Within MACE-MPA-0 (machine-learned potential), the orthorhombic TeO2(010) surface (Ima2) (13.1 Å film) is found to have a surface formation energy of 0.33 J m⁻².
Within PBEsol, cubic Tl2VF6 (Fm-3m) is found to have a density of states within about 0.4 eV of the Fermi energy of 0.461 states/eV per atom, a DOS spin polarization near EF of 99.78 % and a maximum site-projected spin moment of 0.958 μB.
Within PBEsol, a neutral Rb antisite on the Ag site in trigonal RbAg2FeV2O8 (P-3) (42-atom cell, from the pure elements) (remark: not the ground state) is found to have an energy of formation of -2.12 eV.
Within HSE06, a S-for-Se substitution (site 1 of 2) in a sheet of ReSeTe (1 in 12) (remark: doubtful) is found to have an ionization energy of 5.30 eV.
Within N12, trigonal CaMgRu2O6 (P312) (remark: not the ground state) is found to have an E_mix (ref. CaRuO3 and MgRuO3, both P6322) of 16.06 meV/atom, a Hill-averaged Poisson ratio of 0.311, a polycrystalline longitudinal sound velocity of 6.227 km/s, an aggregate shear-wave velocity VS of 3.260 km/s and a θD^el of 475.6 K.
Within HSE06, the (10-10) surface of Fr2BiF6 (P-3m1) (11.4 Å film) (remark: doubtful: the average over energy may be far from the value at the Fermi level itself, and can even change the other way) is found to have a density of states within about 0.2 eV of the Fermi energy of 0.540 states/eV per atom.
monoclinic La2Y2LuP5 (C2/m) was studied in r2SCAN, where its volume per atom equals 24.6 Å³/atom.
Within r2SCAN, the hexagonal Ni3Sn(10-10) surface (P63/mmc) (9.1 Å film) is found to have a surface formation energy of 1.46 J m⁻².
Within PBEsol, monoclinic TiVS3 (P21/m) is found to have a formation enthalpy of -1.32 eV atom⁻¹.
Within HISS, the (010) surface of TlHClBr (Cm) (7.5 Å film) is found to have an ionization energy of 6.94 eV.
A Cd-for-In substitution in monoclinic Pt4In (C2/c) (1 in 6) was studied in HSE06, where its density of states within about 0.4 eV of the Fermi energy equals 0.471 states/eV per atom.
rhombohedral Sb2ScAlO6 (R3m) was studied in SevenNet-l3i5+D3(BJ) (machine-learned potential), where its elastic modulus C44 equals 23.85 GPa, its highest Gamma-point phonon wavenumber of the calculated cell equals 752.5 cm-1, its E_mix (ref. SbAlO3 and SbScO3, both R3m) equals 7.670 meV/atom, its Hill-averaged Poisson ratio equals 0.316, its polycrystalline longitudinal sound velocity equals 5.275 km/s and its aggregate shear-wave velocity VS equals 2.736 km/s.
Within r2SCAN+SOC, a Ti-for-Nb substitution (site 1 of 2) in monoclinic Hf2Nb3C5 (C2/m) (1 in 9) (remark: doubtful: it includes the strain energy of another functional's geometry) is found to have an energy of substitution of -0.59 eV.
the rhombohedral Ca4Zn2Al(10-11) surface (R-3m) (8.7 Å film) was studied in HSE06 (remark: doubtful: it includes the strain energy of another functional's geometry), where its surface formation energy equals 0.53 J m⁻².
A Ti-for-Bi substitution in triclinic BiCrS3 (P-1) (1 in 6) was studied in r2SCAN (remark: doubtful: it includes the strain energy of another functional's geometry), where its energy of substitution equals -2.37 eV.
Within vdW-DF-cx, ZnGaNS (Pmc21) is found to have a calculated band gap Eg of 0.85 eV.
the orthorhombic AgGaO2(010) surface (Pna21) (3.5 Å film) was studied in r2SCAN+rVV10+SOC, where its calculated band gap Eg equals 1.60 eV. As measured, bulk AgGaO2 (β, cristobalite structure, Pna21) has a band gap of 2.18 eV.
The (110) surface of YScRhPt (P4mm) (11.7 Å film) was studied in LDA (remark: doubtful), where its density of states within about 0.2 eV of the Fermi energy equals 0.551 states/eV per atom.
Within DD-RSH-CAM, an In-for-Sn substitution (site 2 of 2) in orthorhombic ordered Sn0.75Ge0.25O2 (C222) (1 in 9) is found to have a calculated maximum bandgap in the neighbourhood of the Fermi energy of 2.973 eV, a calculated gap between the highest occupied and lowest unoccupied levels of 1.295 eV, a M_tot per cell of 1 μB and a maximum site-projected spin moment of 0.325 μB.
Within HSE12, orthorhombic Zr5Ge2Sb (Fmmm) is found to have a density of states within about 0.4 eV of the Fermi energy of 0.612 states/eV per atom.
tetragonal FeCo4Al3 (P4/mmm) was studied in rev-vdW-DF2, where its density of states within about 0.4 eV of the Fermi energy equals 0.539 states/eV per atom, its DOS spin polarization near EF equals -12.38 % and its maximum site-projected spin moment equals 2.744 μB.
Within mBEEF, the (11-20) surface of Nb2GaC (R-3m) (9.4 Å film) (remark: doubtful: it includes the strain energy of another functional's geometry) is found to have a surface formation energy of 2.29 J m⁻².
Within HSE06, cubic NbN (Pm-3m) is found to have a density of states within about 0.4 eV of the Fermi energy of 0.601 states/eV per atom.
Within r2SCAN, tetragonal Ta2VW3 (P4/mmm) is found to have a cell parameter a of 3.180 Å and a c lattice constant of 9.521 Å.
A neutral O interstitial in TiNiAl2 (P3m1) (36-atom cell) was studied in r2SCAN, where its greatest distance moved by any host atom equals 0.299 Å.
CoPt7Ge4 (Pm) was studied in PBEsol (remark: doubtful: it relaxed to a cell whose proportions differ from the given one's by over 8%), where its formation enthalpy equals -0.31 eV atom⁻¹.
Fe substituting for V in zircon-type ScVO4 (I41/amd) (12.5% Fe) was studied in LDA, where its M_tot per cell equals 3 μB and its maximum site-projected spin moment equals 2.066 μB.
Within r2SCAN+SOC, the (110) surface of SrAg2Al2 (P4/nmm) (8.8 Å film) (remark: doubtful: it includes the strain energy of another functional's geometry) is found to have a surface formation energy of 0.95 J m⁻².
Within r2SCAN+rVV10, Lu substituting for Sr (site 2 of 2) in alpha-SrSiO3 (C2/c) (1 in 6) is found to have an energy of substitution of 2.19 eV.
A neutral La vacancy (next to 3 P and 3 S) in monoclinic La8P4S3 (C2/m) (30-atom cell, from the pure elements) was studied in LDA (remark: doubtful: it includes the strain energy of another functional's geometry), where its energy of formation equals 4.63 eV.
A Ta-for-W substitution in tetragonal WRh6Sn (P4/mmm) (1 in 4) was studied in HSE06, where its density of states within about 0.4 eV of the Fermi energy equals 0.410 states/eV per atom.
Within rVV10, a sheet of monoclinic Mg2MnCl6 (C2/m) (2 layers) is found to have a magnetic moment of 0.56 μ_B/atom.